r²SCAN on r²SCAN+rVV10 geometries gives a surface O atom (bonded to H and Zn, and to Sn of the adsorbate; donating an H bond to O; 0.6 Å above the adsorbate-free surface's top heavy atom) beside the adsorbed product of the step O-H* + SnMe(NMe2)3 → O-SnMe(NMe2)2* + HNMe2 on hydroxylated wurtzite ZnO(0001) (5.6 bridging OH/nm²) (adsorbed at a surface density of 0.92 × 10¹⁴ per cm²) (remark: the slab has an unscreened polarization field; the product may have lower forms) a Bader charge of O (ground state) of -1.33 e and a Bader charge of O (with the core hole, counting its charge) of -0.84 e.